Calculated properties

Crystal, Symmetry, Case, Method, Remark, Electron affinity [eV], experiment
SbGaSe2Te, -, 2D sheet, HSE, doubtful, 4.7, -
RbICl, P-1, "(100) face, 18.3 Å thick film", r2SCAN+D3(BJ)-ATM, -, 3.3, -
Rb2LiCrI6, -, "slab model of the (10-10) surface, around 14 Å in thickness, indices relative to the ordered structure's axes, outermost I exchanged for Cl", HSE, -, 3.7, -
MgPb3S3Se, Cm, "(010) face, 4.1 Å thick film", TASK, -, 1.9, -
Zn5SeTe4, I-4m2, "(100) surface, 8.5 Å film", vdW-DF2, -, 4.1, -
ThSe2Cl2, C2/m, "2D sheet, 2L", HSE06+D3(BJ), -, 4.0, -
ordered CdSe0.5Te0.5, Pmn2_1, "(100) face, 4.5 Å thick film", LDA, -, 3.7, -
Rb2PBr5, -, "slab model of the (100) surface, film thickness ~12 Å, plane indexed on the ordered lattice", r²SCAN, -, 3.4, -
lithium borocarbide (LiBC), P6_3/mmc, "(11-20) face, 6.9 Å thick film", HSE06@PBE, -, 3.0, -
ordered Hf0.6Zr0.4S0.4Se1.6, Cm, "2D sheet, 1 monolayer", r2SCAN+D3(BJ), -, 5.1, -
K2OsBr6, C2/m, "(001) surface, 11.9 Å film", HSE, -, 4.6, -
SiS, -, sheet, HSE, -, 4.5, -
Cu2HfSSe2, C2/m, "(001) surface, 13.3 Å film", HISS, -, 3.5, -
ordered W0.6Mo0.4SSe, Cm, "2D sheet, 2L", HISS, doubtful, 3.8, -
CaZnAsCl, R-3m, "2D sheet, 2L", HSEsol, -, 3.6, -
CuBSSe, Cc, "(010) face, 3.6 Å thick film", HSE, -, 3.5, -
Sn3Se3S, -, "neutral Sn vacancy (V_{Sn}) (next to 1 S and 3 Se) in a sheet, periodic cell with 28 atoms", r²SCAN, doubtful, 4.6, -
Ca2ZrO4, Pbam, "(010) face, 4.9 Å thick film", r2SCAN+D3(BJ)-ATM, -, 1.3, -
AlSb, P42/mnm, "(100) surface, 11.2 Å film", BLYP, -, 4.4, AlSb (F-43m): electron affinity = 3.64 eV
ordered W0.5Mo0.5S0.5Se1.5, -, "neutral Se vacancy (V_{Se}) (site 2 of 3) in a sheet, periodic cell with 36 atoms", r²SCAN, doubtful, 4.6, -
SrCaI4, P2/m, "sheet, 1 layer", rVV10, -, 3.0, -
Ga4N3P, -, "slab model of the (11-20) surface, film thickness ~8 Å, plane indexed on the ordered lattice", r²SCAN, -, 4.2, -
ordered W0.4Mo0.6S2, Cm, "2D sheet, 2L", HISS+SOC, doubtful, 4.2, -
bismuth trifluoride (BiF3), P-3c1, "(0001) face, 7.2 Å thick film", HISS, -, 3.1, -
HfZr2S6, P-31m, "sheet, 1 layer", HSEsol, -, 5.1, -
AlN, P42/mnm, "(110) surface, 5.6 Å film", HLE17, -, 4.6, "AlN (phase not stated): electron affinity = 1.9 eV (clean surface, approximate)"
BeHg4Te5, -, "(010) film, about 9 Å thick (on the ordered crystal's own axes), with S for the outermost Te", r²SCAN, -, 4.7, -
Cr2TeO6, P4_2/mnm, "(001) face, 4.6 Å thick film", HSE, -, 3.2, -
Cd4ZnS4Se, Imm2, "(100) surface, 8.1 Å film", LDA, -, 4.5, -
ScCuOS, R-3m, "(11-20) face, 3.6 Å thick film", LDA, -, 4.0, -
ordered Hg0.4Zn0.6Te, Cm, "(010) face, 6.6 Å thick film", HSEsol, -, 3.6, -
MgPb3S4, R-3m, "(10-10) face, 3.5 Å thick film", LDA, -, 4.2, -